Computed values

compound; space group; system; method; remark; result
Ba3YInS6; R-3c; holes; r²SCAN + spin-orbit coupling; -; "thermopower S with 1e+18 carriers/cm³ at 900 K 805 uV/K; thermopower S with 1e+19 carriers/cm³ at 900 K 606 uV/K; thermopower S with 1e+20 carriers/cm³ at 900 K 408 uV/K; thermopower S with 1e+21 carriers/cm³ at 900 K 214 uV/K"
Rh₃PrC; #221; electrons as charge carriers; DFT-HSE06; -; "thermopower S with 1e+18 carriers/cm³ at 900 K -7 uV/K; thermopower S with 1e+19 carriers/cm³ at 900 K -7 uV/K; thermopower S with 1e+20 carriers/cm³ at 900 K -8 uV/K; thermopower S with 1e+21 carriers/cm³ at 900 K -14 uV/K"
NbBaO₂N; #99; electrons as charge carriers; r²SCAN + spin-orbit coupling; -; "thermopower S with 1e+18 carriers/cm³ at 900 K -646 uV/K; thermopower S with 1e+19 carriers/cm³ at 900 K -448 uV/K; thermopower S with 1e+20 carriers/cm³ at 900 K -253 uV/K; thermopower S with 1e+21 carriers/cm³ at 900 K -76 uV/K"
ZnGeF₆; #148; electrons as charge carriers; r²SCAN + spin-orbit coupling; -; "thermopower S with 1e+18 carriers/cm³ at 900 K -557 uV/K; thermopower S with 1e+19 carriers/cm³ at 900 K -360 uV/K; thermopower S with 1e+20 carriers/cm³ at 900 K -174 uV/K"
PdSrP₂O₇; #74; holes in the valence band; r²SCAN + spin-orbit coupling; The undoped crystal's own electrons and holes change the coefficient by 10 μV/K or more up to 10¹⁹ per cm³ at 900 K, and the second set's often at heavier doping and lower temperature too. Those values hang on the gap, and on giving electrons and holes the same relaxation time. r2SCAN usually makes a gap too narrow. HSE06 gives these bands a gap of 2.55 eV; "thermopower S with 1e+18 carriers/cm³ at 900 K 523 uV/K; thermopower S with 1e+19 carriers/cm³ at 900 K 498 uV/K; thermopower S with 1e+20 carriers/cm³ at 900 K 315 uV/K; thermopower S with 1e+21 carriers/cm³ at 900 K 103 uV/K"
Mo₂ULi₂O₁₀; #2; holes in the valence band; r²SCAN + spin-orbit coupling; The holes are so heavy that they may hop rather than move in bands, which the calculation assumes; "thermopower S with 1e+18 carriers/cm³ at 900 K 791 uV/K; thermopower S with 1e+19 carriers/cm³ at 900 K 593 uV/K; thermopower S with 1e+20 carriers/cm³ at 900 K 394 uV/K; thermopower S with 1e+21 carriers/cm³ at 900 K 188 uV/K"
Zn5Te4Se; P3m1; electrons; HSE06 + spin-orbit coupling; -; "thermopower S with 1e+18 carriers/cm³ at 900 K -408 uV/K; thermopower S with 1e+19 carriers/cm³ at 900 K -212 uV/K; thermopower S with 1e+20 carriers/cm³ at 900 K -60 uV/K"
WLa₂SrO₇; #14; electrons as charge carriers; r²SCAN + spin-orbit coupling; The electrons are so heavy that they may hop rather than move in bands, which the calculation assumes; "thermopower S with 1e+18 carriers/cm³ at 900 K -820 uV/K; thermopower S with 1e+19 carriers/cm³ at 900 K -621 uV/K; thermopower S with 1e+20 carriers/cm³ at 900 K -423 uV/K; thermopower S with 1e+21 carriers/cm³ at 900 K -224 uV/K"
InGa3N4; P-43m; electrons; HSE06 + spin-orbit coupling; -; "thermopower S with 1e+18 carriers/cm³ at 900 K -408 uV/K; thermopower S with 1e+19 carriers/cm³ at 900 K -218 uV/K; thermopower S with 1e+20 carriers/cm³ at 900 K -76 uV/K"
Al₄MgO₇; #15; electrons as charge carriers; HSE06 + spin-orbit coupling; -; "thermopower S with 1e+18 carriers/cm³ at 900 K -521 uV/K; thermopower S with 1e+19 carriers/cm³ at 900 K -325 uV/K; thermopower S with 1e+20 carriers/cm³ at 900 K -145 uV/K"
BaLa2In2S7; Pbam; holes; r²SCAN + spin-orbit coupling; -; "thermopower S with 1e+18 carriers/cm³ at 900 K 722 uV/K; thermopower S with 1e+19 carriers/cm³ at 900 K 524 uV/K; thermopower S with 1e+20 carriers/cm³ at 900 K 331 uV/K; thermopower S with 1e+21 carriers/cm³ at 900 K 160 uV/K"
Mg3TiO2(BO3)2; Pmc21; holes; HSE06 + spin-orbit coupling; The holes are so heavy that they may hop rather than move in bands, which the calculation assumes; "thermopower S with 1e+18 carriers/cm³ at 900 K 849 uV/K; thermopower S with 1e+19 carriers/cm³ at 900 K 650 uV/K; thermopower S with 1e+20 carriers/cm³ at 900 K 452 uV/K; thermopower S with 1e+21 carriers/cm³ at 900 K 251 uV/K"
InTeO₃Cl; #14; holes in the valence band; HSE06 + spin-orbit coupling; -; "thermopower S with 1e+18 carriers/cm³ at 900 K 812 uV/K; thermopower S with 1e+19 carriers/cm³ at 900 K 614 uV/K; thermopower S with 1e+20 carriers/cm³ at 900 K 416 uV/K; thermopower S with 1e+21 carriers/cm³ at 900 K 224 uV/K"
ZnSrTeO₅; #15; holes in the valence band; HSE06 + spin-orbit coupling; -; "thermopower S with 1e+18 carriers/cm³ at 900 K 842 uV/K; thermopower S with 1e+19 carriers/cm³ at 900 K 643 uV/K; thermopower S with 1e+20 carriers/cm³ at 900 K 445 uV/K; thermopower S with 1e+21 carriers/cm³ at 900 K 247 uV/K"
Al₄Zr₂C₅; #166; holes in the valence band; HSE06 + spin-orbit coupling; -; "thermopower S with 1e+18 carriers/cm³ at 900 K -21 uV/K; thermopower S with 1e+19 carriers/cm³ at 900 K -21 uV/K; thermopower S with 1e+20 carriers/cm³ at 900 K -21 uV/K; thermopower S with 1e+21 carriers/cm³ at 900 K -10 uV/K"
Sn₂SiS₄; #14; holes in the valence band; HSE06 + spin-orbit coupling; -; "thermopower S with 1e+18 carriers/cm³ at 900 K 733 uV/K; thermopower S with 1e+19 carriers/cm³ at 900 K 534 uV/K; thermopower S with 1e+20 carriers/cm³ at 900 K 337 uV/K; thermopower S with 1e+21 carriers/cm³ at 900 K 142 uV/K"